| compound | space group | system | method | remark | κL [W/(m K)] | kL (no isotope scattering) [W/(m K)] | lattice thermal conductivity including grain-boundary scattering (100 nm grains) [W/(m K)] | lattice component of thermal diffusivity [mm²/s] | CV [MJ/(m³ K)] | heat-capacity-weighted mean anharmonic linewidth relative to frequency (%) |
|---|---|---|---|---|---|---|---|---|---|---|
| AlCr4Se8 | F-43m | at 600 K | DFT (r2SCAN) | metallic, and in good metals electrons carry most of the heat; the lattice part leaves out scattering by electrons, so may be too high | 3.0 | 3.0 | 2.0 | 1.6 | 1.87 | 1.9 |